| Crystal | Theory | Remark | Result |
|---|---|---|---|
| Im-3m Cr(110) on Fm-3m LaSe(100), fit 2 | r2SCAN+rVV10 | - | work of separation 2.01 J/m²; shortest film–substrate distance 2.58 Å; Φ(Cr) − Φ(LaSe) 2.38 eV |
| Sn (100) [I4_1/amd] on NiSi2 (111) [Fm-3m] | r2SCAN+rVV10 | - | work of separation 1.37 J/m²; shortest film–substrate distance 2.72 Å; Φ(Sn) − Φ(NiSi2) -0.465 eV |
| Ni2Si (101) [Pnma] on LuPd (110) [Pm-3m] | r2SCAN+rVV10 | - | work of separation 3.23 J/m²; shortest film–substrate distance 2.37 Å; Φ(Ni2Si) − Φ(LuPd) 1.42 eV |
| Ag2SiS3 (001) [P2_1/c] on HoN (100) [Fm-3m] | r2SCAN+rVV10 | - | work of separation 0.844 J/m²; shortest film–substrate distance 2.22 Å; interface dipole potential step ΔV 0.681 eV |
| Pt (111) [Fm-3m] on Bi2O2S (110) [Pnnm], coincidence cell 2 | r2SCAN+rVV10 | this method failed a lab check: work of separation | work of separation 1.38 J/m² |
| Cmcm NiB(010) on R-3 BaSnF6(11-20) | r2SCAN+rVV10 | this method failed a lab check: work of separation | work of separation 0.376 J/m² |
| InGaSb2 (001) [P-4m2] [zincblende (100)] on MgO (100) [Fm-3m] | r2SCAN+rVV10 | - | work of separation 0.428 J/m²; shortest film–substrate distance 1.98 Å; interface dipole potential step ΔV 1.11 eV |
| P-3m1 BaMg2Sb2(0001) on P4mm BaTiO3(100) | r2SCAN+rVV10 | - | work of separation 1.33 J/m²; shortest film–substrate distance 2.04 Å; interface dipole potential step ΔV -0.113 eV |